Simulation summary

formula	space group	case	theory	remark	surface energy σ [J/m2]
tetragonal Ga5As4 (gallium arsenide)	I-4m2	(1 0 1) face	r2SCAN+rVV10	-	0.79
NiCu17P9	I-4m2	(100) surface, no spin	r²SCAN	-	1.02
cubic Pb2Pd2O7 (lead palladium oxide)	Fd-3m	(3 3 1) face	r²SCAN	-	0.81
trigonal MgHfZr4N6 (magnesium hafnium zirconium nitride)	P-3m1	(10-14) face	r²SCAN	-	1.49
monoclinic ZrTe3 (zirconium telluride)	C2/m	(4 0 -1) face	r2SCAN+D4	perhaps lowered by a distortion	0.22
tetragonal AuAlTe2 (gold aluminum telluride)	I-42d	(1 0 1) face	r²SCAN	-	0.20
cubic Au3NbTe4 (gold niobium telluride)	P-43m	(3 1 1) face	r2SCAN+rVV10	may be polar	0.57
hexagonal Y5Ge3C	P63/mcm	(0001) face, another cut	PBEsol	-	1.24
Sc2SeS2	Immm	(010) surface	r²SCAN	-	0.45
monoclinic MgZnAlO2(BO3)	P2/m	(0 1 0) face	r²SCAN	may be polar	1.80
monoclinic Ag2ZnSiO4	Pc	(1 1 0) face	r²SCAN	-	0.69
In4AlAs5	C2	(11-2) surface	r²SCAN	-	0.62
orthorhombic Dy2NiSn6 intermetallic	Cmmm	(1 5 1) face, no spin	r²SCAN	-	0.91
Al2GeO5	P-1	(01-2) surface	r²SCAN	-	1.44
trigonal GaAl2N3 (gallium aluminum nitride)	P3m1	(10-10) face	r²SCAN	-	2.22
KSn2I4Br	I4/mcm	(101) surface	r²SCAN	-	0.08
ThSiTe	I4/mmm	(001) surface	r2SCAN+rVV10	-	0.37
orthorhombic TlAg47S24 (thallium silver sulfide)	Amm2	(1 1 0) face	r²SCAN	-	0.43
Ti6Ru6OsAl	C2/m	(311) surface	r²SCAN	-	2.86
tetragonal BaTaN2 (barium tantalum nitride)	P4/nmm	(0 0 1) face	r2SCAN+rVV10	-	0.39
trigonal Ba23HgSb8(BO3)8	P3m1	(10-12) face	r²SCAN	may be polar	0.65
RbBaCuSnSe4	I-4	(100) surface	r²SCAN	-	0.20
monoclinic K2PbSnCl6 (potassium lead tin chloride)	P21/c	(0 1 1) face	r2SCAN+rVV10	perhaps lowered by a distortion	0.26
Pa3BrO8	C2/m	(001) surface	r2SCAN+rVV10	may be polar	1.10